Computed values

Q: What does EAM (force field) give for NiCu3Al (I4mm) (at 2.5 GPa) (remark: doubtful: it relaxed to a cell whose proportions differ from the given one's by over 8%)?
A: The atomic volume is 13 A^3/atom.